Calculated properties

Crystal & System & Method & Remark & TS energy shift, covered minus clean surface, gas-referenced [eV] \\
\hline
reaction Ni(tmeda)Cl2* → Ni(tmeda)Cl* + Cl* on Ni/Si-terminated NiSi(111) precovered with 2.6 H per nm² & 1.54 nm² cell, tmeda: tetramethylethylenediamine & optB88-vdW//rev-vdW-DF2 & the same calculation in rev-vdW-DF2 missed its lab check on clean surfaces' barriers; it binds differently on the clean surface & 0.43 \\